Computed values

When a Zn atom (with a share of the trapped electrons; neighbours O at 1.99, 2.08 and 2.16 Å; nearest metal Ga at 2.52 Å; 1.64 Å from the defect) at an O vacancy (charge 0; the missing O was bonded to 1 In, 1 Ga and 1 Zn; nearest metals Ga at 1.4 Å, Zn at 1.6 Å, In at 2.4 Å, Ga at 3.1 Å and In at 3.4 Å) in amorphous oxide with a metal composition of In:Ga:Zn = 1:3:2 is calculated with r2SCAN ΔSCF (remark: not checked against measurements; a learned potential made the glass), the Zn 2p core-level shift (CLS) from the mean Zn binding energy in the pristine film is -0.11 eV.